Calculated properties

Compound; Space group; System; Method; Remark; Result
4H-SiC; P63mc; Cl on C's site next to P on Si's site, 4H polytype, charge +1, spin 1/2, on the hexagonal site of C and the hexagonal site of Si, about Cs symmetry, nucleus: C with 4 Si at 1.86 to 1.89 Å, 4.39 Å from the atom with the most spin, mean of 2 alike; PBEsol on HSE06 geometries; -; "A_iso(¹³C) 24.4 MHz; b(¹³C) (where A∥ = a + 2b) 0.91 MHz; local spin population from Voronoi analysis 0.013 electrons"
carbon; Fd-3m; Al–C complex (Al_C–C_i), charge -2, spin 1/2, about Cs symmetry, nucleus: C with 3 C at 1.32 to 1.40 Å, part of the defect and with the most spin; r2SCAN on HSE06 geometries; in a test radical the isotropic part was over 25% off the all-electron value; "A_iso(¹³C) 128 MHz; b(¹³C) (where A∥ = a + 2b) 79.7 MHz"
ordered Hf0.5Zr0.5O2; Pc; C–Si complex (CO–SiHf), polar orthorhombic phase, Hf and Zr in alternate (001) planes, charge -1, spin 1/2, on the O site with 2 Hf and 2 Zr at a mean 2.19 Å, about C1 symmetry, nucleus: C with 1 Si at 1.87 Å, 2 Zr at 2.33 to 2.44 Å and 1 Hf at 2.35 Å, part of the defect and with the most spin; hybrid DFT (HSE06); this charge is never the stable one; "A_iso(¹³C) 57.4 MHz; b(¹³C) (where A∥ = a + 2b) 60.1 MHz; local spin population from Voronoi analysis 0.705 electrons; Ns↑ − Ns↓ in the atom's PAW sphere 0.020 electrons; Np↑ − Np↓ in the atom's PAW sphere 0.346 electrons"
monoclinic hafnium oxide; P2_1/c; C–Ta complex (CO–TaHf), charge 0, spin 1/2, on the O site with 4 Hf at a mean 2.20 Å, about C1 symmetry, nucleus: C with 1 Ta at 2.03 Å and 3 Hf at 2.25 to 2.34 Å, part of the defect and with the most spin; r2SCAN on HSE06 geometries; "this charge is never the stable one; in a test radical the isotropic part was over 25% off the all-electron value"; "A_iso(¹³C) 79.5 MHz; b(¹³C) (where A∥ = a + 2b) 58.9 MHz"
α-alumina; R-3c; C–Ca complex (CO–CaAl), charge 0, spin 1/2, about C1 symmetry, nucleus: C with 1 O at 1.51 Å, 3 Al at 1.91 to 2.14 Å and 1 Ca at 2.31 Å, part of the defect and with the most spin; hybrid DFT (HSE06); this charge is never the stable one; "A_iso(¹³C) 55.4 MHz; b(¹³C) (where A∥ = a + 2b) 67.7 MHz; local spin population from Voronoi analysis 0.635 electrons; Ns↑ − Ns↓ in the atom's PAW sphere 0.020 electrons; Np↑ − Np↓ in the atom's PAW sphere 0.361 electrons"
m-zirconia; -; C–Sr complex (CO–SrZr), charge +1, spin 1/2, on the O site with 3 Zr at a mean 2.09 Å, about C1 symmetry, nucleus: C with 2 O at 1.35 to 1.44 Å, 3 Zr at 2.43 to 2.77 Å and 1 Sr at 2.54 Å, part of the defect and with the most spin; r2SCAN on HSE06 geometries; "this charge is never the stable one; in a test radical the isotropic part was over 25% off the all-electron value"; "A_iso(¹³C) 155 MHz; b(¹³C) (where A∥ = a + 2b) 60.9 MHz"